Simulation summary

| crystal | case | functional | remark | defect-induced initial-state Si 2p binding-energy shift averaged over 2 atoms 4.0 Å from the defect center [eV] | defect-induced O 1s BE shift in the initial-state approximation (one atom, 4.0 Å from the defect center) [eV] |
|---|---|---|---|---|---|
| SiO2 on Si(110) (model 2) | Si dangling bond (backed by three Si, a centre of the Pb family) (charge 0; spin moment 1 μB; 1.2 Å into the Si from the interface; nearest its centre are Si at 0.0 Å, Si at 2.4 Å and Si at 2.4 Å) in a stack | PBEsol on HSE06 geometries | atoms' shifts narrowly missed their lab check; one small model of the interface | -0.02 | -0.03 |